Within DFT (PBEsol), Cl at the Σ27(115)[1-10] STGB in fcc Cu (1.00 nm² per solute atom) (remark: the same calculation in r2SCAN missed its lab check) is found to have a minimum segregation energy over all sites, relative to a substitutional site in bulk Cu (negative if bound) of -0.45 eV.